Simulation summary

CsLaIrO4 (space group I4mm) by SevenNet-l3i5 (machine-learned potential) => atomic volume 15 Å^3/atom